With HSE06, we obtain for ScTeCl in Cmcm, No. 63 a calculated min. direct gap of 1.45 eV.
With HSE06, we obtain for InSeBr in Pmmn, No. 59 a calculated min. direct gap of 1.79 eV.
With HSE06, we obtain for ZnTi(BO<sub>3</sub>)<sub>2</sub> in R-3, No. 148 a calculated min. direct gap of 4.47 eV.
With HSE06, we obtain for CdAsP in I2<sub>1</sub>2<sub>1</sub>2<sub>1</sub>, No. 24 a calculated min. direct gap of 1.77 eV.
Calculations on Li<sub>3</sub>CoF<sub>5</sub> in P3, No. 143 with HSE06 yield a calculated min. direct gap of 4.92 eV and a crystal density of 3.36 g/cm^3.
With HSE06, we obtain for BeAlB in F-43m, No. 216 a calculated min. direct gap of 2.94 eV.
With HSE06, we obtain for CsF in P63/mmc a calculated min. direct gap of 7.46 eV.
With r²SCAN, we obtain for Na<sub>3</sub>LuF<sub>6</sub> in P2<sub>1</sub>/m, No. 11 a calculated min. direct gap of 7.02 eV.